Calculated properties

Crystal; Space group; System; Method; Remark; Result
AuZn2; Immm; on the lattice of AuAg2; LDA (VWN); -; DOS near E_F (about ±0.2 eV) 0.282 states/eV per atom
hexagonal Ti2AgAl3; No. 194; -; EAM (force field); doubtful: it relaxed to a cell whose proportions differ from the given one's by over 8%; "shear modulus (VRH average) 18.99 GPa; Hill-averaged Young's modulus 52.77 GPa; elastic stiffness constant C11 110.1 GPa; elastic stiffness constant C12 62.34 GPa; elastic stiffness constant C13 64.59 GPa; elastic stiffness constant C33 115.3 GPa"